Computed values

formula & space group & case & theory & remark & result \\
\hline
AlInS$_3$ & Cmc2$_1$ & valence-band holes & r2SCAN + spin-orbit coupling & - & Seebeck coefficient α for a doping density of 1e+18/cm³ at 600 K 703 uV/K; Seebeck coefficient α for a doping density of 1e+19/cm³ at 600 K 505 uV/K; Seebeck coefficient α for a doping density of 1e+20/cm³ at 600 K 311 uV/K; Seebeck coefficient α for a doping density of 1e+21/cm³ at 600 K 136 uV/K \\
FeMg$_3$O$_4$ & P2$_1$/m & - & r2SCAN+U & - & vibrational free energy at 50 K 69 meV atom⁻¹; vibrational free energy at 100 K 68 meV atom⁻¹; vibrational free energy at 200 K 63 meV atom⁻¹; vibrational free energy at 298 K 50 meV atom⁻¹; vibrational free energy at 600 K -24 meV atom⁻¹; vibrational free energy at 1000 K -178 meV atom⁻¹ \\
AlS$_3$Y & Pnma & at a temperature of 600 K & r²SCAN & - & intragrain lattice thermal conductivity along a for a grain size of 100 nm 1.4 W/m-K; lattice contribution to the thermal conductivity along b within one grain of size 100 nm 1.4 W/m-K; intragranular κ$_{lat}$ along the c axis (grain size 100 nm) 1.2 W/m-K \\
ZnSiP & C2/m & electrons & r2SCAN + spin-orbit coupling & The undoped crystal's own electrons and holes change the coefficient by 10 μV/K or more up to 10¹⁹ per cm³ at 300 K, up to 10¹⁹ at 600 K and up to 10²⁰ at 900 K, and the second set's often at heavier doping and lower temperature too. Those values hang on the overlap, and on giving electrons and holes the same relaxation time. r2SCAN can close a real gap. HSE06 gives these bands a gap of 0.37 eV & Seebeck coefficient α for a doping density of 1e+18/cm³ at 900 K -42 uV/K; Seebeck coefficient α for a doping density of 1e+19/cm³ at 900 K -61 uV/K; Seebeck coefficient α for a doping density of 1e+20/cm³ at 900 K -157 uV/K; Seebeck coefficient α for a doping density of 1e+21/cm³ at 900 K -110 uV/K \\
Mg$_3$MoN$_4$ & Pmn2$_1$ & - & r²SCAN & - & high-frequency edge of the phonon DOS 896 cm⁻¹; average phonon frequency 426 cm⁻¹; θ$_D$ (from mean phonon frequency) 817 K; largest phonon DOS gap 108 cm⁻¹; ZPVE 79.2 meV atom⁻¹; specific isochoric heat capacity c$_v$ at T = 298 K 0.623 J/g·K \\
CsYbCl3 & Pm-3m & - & r2SCAN+rVV10 & without LO-TO splitting & maximum zone-center phonon frequency (no LO-TO splitting) 251 cm⁻¹ \\
CaOSe$_2$V & C2/m & - & r²SCAN & - & single-axis rms displacement u$_{rms}$ (Ca, 298 K) 0.095 Å; single-axis rms displacement u$_{rms}$ (V, 298 K) 0.093 Å; single-axis rms displacement u$_{rms}$ (O, 298 K) 0.086 Å; single-axis rms displacement u$_{rms}$ (Se, 298 K) 0.089 Å \\
stillwellite-type strontium borophosphate & - & conduction-band electrons & HSE06 + spin-orbit coupling & - & Seebeck coefficient α for a doping density of 1e+18/cm³ at 300 K -401 uV/K; Seebeck coefficient α for a doping density of 1e+19/cm³ at 300 K -210 uV/K; Seebeck coefficient α for a doping density of 1e+20/cm³ at 300 K -67 uV/K \\
FeGe$_3$La & I4mm & - & r²SCAN & - & percent a-axis strain at 1% volumetric strain 0.32; percent change in lattice parameter c per 1% change in volume 0.35 \\
Ag$_5$F$_2$S$_4$V & Amm2 & - & HSE06 + spin-orbit coupling & - & thermopower S (undoped, a direction, 600 K) 355 uV/K; thermopower S (undoped, a direction, 900 K) 218 uV/K; Seebeck coefficient along b at zero doping and T = 600 K -309 uV/K; Seebeck coefficient along b at zero doping and T = 900 K -198 uV/K; intrinsic Seebeck coefficient along the c axis at 600 K -37 uV/K; intrinsic Seebeck coefficient along the c axis at 900 K -21 uV/K \\
BaP$_3$ & C2/m & at a temperature of 300 K & r2SCAN+rVV10 & - & frequency below which phonons contribute 50% of κ$_L$ in 100 nm grains 51 cm⁻¹; frequency below which phonons contribute 90% of κ$_L$ in 100 nm grains 119 cm⁻¹ \\
Al$_4$CN$_2$O & I-42m & - & r²SCAN & - & mean longitudinal optical phonon energy 100 meV \\
molybdenum digermanide (MoGe$_2$) & Pnma & - & r²SCAN & - & temperature derivative of thermal pressure in the a direction at 300 K 3.8 MPa/K; thermal pressure coefficient along the b axis at 300 K 3.5 MPa/K; c-axis thermal pressure coefficient at 300 K 4.6 MPa/K \\
scheelite-type strontium chromate & - & at a temperature of 300 K & r²SCAN & - & lattice component of thermal conductivity (κ$_l$) 2.7 W/m-K; isotopically pure κ$_{ph}$ 2.7 W/m-K; lattice contribution to the thermal conductivity with 100 nm grains 2.3 W/m-K; phononic thermal diffusivity 1.2 mm²/s; heat capacity at constant volume (C$_v$) 2.22 MJ/(m³ K); heat-capacity-weighted relative anharmonic linewidth (% of phonon frequency) 2.5 \\
CuAl2O4 & Cm & - & r²SCAN & - & u$_{rms}$(Cu) along a at 298 K 0.080 Å; RMS atomic displacement (Cu, b axis, 298 K) 0.077 Å; √⟨u_c²⟩ of Cu at 298 K 0.072 Å; u$_{rms}$(Al) along a at 298 K 0.061 Å; RMS atomic displacement (Al, b axis, 298 K) 0.063 Å; √⟨u_c²⟩ of Al at 298 K 0.064 Å \\
o-silicon diphosphide & Pnma & at a temperature of 300 K & r2SCAN+rVV10 & - & median mean free path Λ of thermal energy carriers 150 nm; median group velocity v$_g$ of the heat carriers 3.3 km s⁻¹; median phonon scattering time for heat-carrying modes 40 ps \\